Calculated properties

formula; symmetry; system; method; formation enthalpy [eV per atom]; experimental value
Sr₂Zn₂Sb₃As; I4mm; -; DFT-PBE; -0.60; -
C₄H₆S₄; P1̄; -; r²SCAN+D4; 0.03; -
K₂Ca₂Fe₄O₉; P4/mmm; -; DFT-r2SCAN; -2.04; -
Tl₂SbF₅; Cmcm; -; DFT-r2SCAN; -2.25; -
LiBaSb; P6₃/mmc; -; DFT-r2SCAN; -1.15; -
Ti₂CSb₂; P6₃/mmc; -; DFT-PBE; -0.56; -
KPt2Si; P4/mmm; no spin; DFT-r2SCAN; -0.43; -
FeSbSe; P21/c; -; r²SCAN+rVV10; -0.17; -
Li₂TiO₃; C2/m; spin-unpolarized; r²SCAN+U; -2.88; Li2TiO3 (C2/c): formation enthalpy -1670.7 kJ/mol (298.15 K)
KY(CO₃)₂; P6̄; -; r²SCANh; -2.29; -
Cr3Si11O16Se9; C2/m; -; r²SCAN+rVV10; -2.10; -
Sr₂Mn₂ZnAs₂O₂; I4/mmm; -; DFT-r2SCAN; -1.58; -
CsI₃; Pnma; -; DFT-r2SCAN; -0.96; formation enthalpy -361 kJ/mol (orthorhombic)
BaAg₂GeS₄; I4̄2m; -; DFT-r2SCAN; -0.93; -
h-YInO₃; -; -; DFT-r2SCAN; -2.86; -
Cs₂RaSbBr; P3m1; spin-unpolarized; r²SCAN+rVV10; -1.21; -